Simulation summary

Task: estimate the r²SCAN with a full core hole result for a random O atom in amorphous oxide of In and Zn in the atomic ratio 1:2 (in the absence of defects) (remark: such values missed their lab check; a learned potential made the glass).
Answer: 1σ spread of the O K-edge absorption centroid over 56 sites 0.23 eV, O K-edge XAS centroid (528–548 eV, 1 eV broadening, calibrated to the measured ZnO peak), averaged over the 4 sites bonded to 2 In and 1 Zn 538.19 eV, O K-edge XAS centroid (528–548 eV, 1 eV broadening, calibrated to the measured ZnO peak), averaged over the 17 sites bonded to 2 In and 2 Zn 538.46 eV, O K-edge XAS centroid (528–548 eV, 1 eV broadening, calibrated to the measured ZnO peak), averaged over the 6 sites bonded to 3 In and 1 Zn 538.40 eV, O K-edge XAS centroid (528–548 eV, 1 eV broadening, calibrated to the measured ZnO peak), averaged over the 19 sites bonded to 1 In and 3 Zn 538.38 eV and O K-edge XAS centroid (528–548 eV, 1 eV broadening, calibrated to the measured ZnO peak, averaged over the 3 O sites bonded to 4 Zn) 538.61 eV

Task: estimate the r²SCAN with half a core hole result for a hydroxyl's O at interstitial H (charge +1) in amorphous In-Ga-Zn oxide (In:Ga:Zn = 2:1:3) (remark: such values missed their lab check; a learned potential made the glass; some sites include a lasting rearrangement of the glass).
Answer: 1σ spread of the O K-edge absorption centroid over 29 sites 0.27 eV, O K-edge XAS centroid (528–548 eV, 1 eV broadening, calibrated to the measured ZnO peak), averaged over the 8 sites bonded to 2 In and 1 Zn 539.81 eV, O K-edge XAS centroid (528–548 eV, 1 eV broadening, calibrated to the measured ZnO peak, averaged over the 3 O sites bonded to 3 In) 539.84 eV, site-averaged O K-edge XANES centroid for O coordinated by 1 In + 1 Ga + 1 Zn (5 sites, range 528–548 eV, broadening 1 eV, aligned to the experimental ZnO peak) 540.11 eV, O K-edge XAS centroid (528–548 eV, 1 eV broadening, calibrated to the measured ZnO peak), averaged over the 5 sites bonded to 1 In and 2 Zn 540.16 eV and O K-edge XAS centroid (528–548 eV, 1 eV broadening, calibrated to the measured ZnO peak, averaged over the 5 O sites bonded to 3 Zn) 540.23 eV